Simulation summary

compound	symmetry	method	energy of formation [eV per atom]
COZr₆	P312	MACE-MPA-0 (machine-learned potential)	-0.92